rev-vdW-DF2 run on adsorbed Ru(CO)₄ on the mixed Ru/Si-terminated (110) surface of CsCl-type RuSi with a precoverage of 5.1 Cl atoms per nm², 0.97 nm² cell (remark: the layer rearranges into a higher form than its reference, and a lower one may exist) finished: d(Ru_ads–Si_surf), shortest = 2.55 Å, minimum Ru(ads)-Ru(surf) bond distance = 2.86 Å, d(C_ads–Ru_surf), shortest = 2.04 Å, max. Ru-C bond length (adsorbate) = 2.16 Å, max. C-O bond length (adsorbate) = 1.17 Å